Computed values

formula; symmetry; functional; enthalpy of formation [eV atom⁻¹]; measured
Cs3Hf3Ge3SbO16; R3m; r2SCANh; -2.56; -
Ta₅Nb₄Ni₂₈; C2/m; DFT-r2SCAN; -0.30; -
Na₂LiCa₃Mg₃Sb₂AsTe₃; P31m; DFT-r2SCAN; -1.15; -
Ge₄As₃; R-3m; optB86b-vdW; 0.07; -
BaPbFeNbO₆; Pmn2₁; DFT-r2SCAN; -2.40; -
La₂WO₆; Pmn2₁; DFT-r2SCAN; -3.27; La2WO6 (phase not stated): formation enthalpy -2807 kJ/mol, or -3.233 eV/atom
MgWO4; C2/m; r2SCAN+U; -2.55; MgWO4 (P2/c): formation enthalpy -345.2 kcal/mol, or -2.495 eV/atom (298 K)
Cu₃GeS₄; I-42m; r2SCAN+rVV10; -0.43; -
La₂ThO₄Te; P4/mmm; r2SCAN+rVV10; -3.67; -
alpha-SrCN2; Pnma; r2SCAN+rVV10; -1.01; SrCN2 (phase not stated): formation enthalpy -72.5 kcal/mol, or -0.786 eV/atom (298 K)
Ge₅Si; Pbam; r2SCANh; 0.04; -
Ge₂SiSe₃; P2₁/m; r2SCAN+rVV10; -0.25; -